DFT (r2SCAN) run on β-Lu2Si2O7 finished: density = 6.24 g/cm³, energy above competing phases = -20 meV/atom, cohesive energy = 6.93 eV/atom [lab value: density 6.1 g/cm³ (type C (monoclinic), powder, X-ray density)]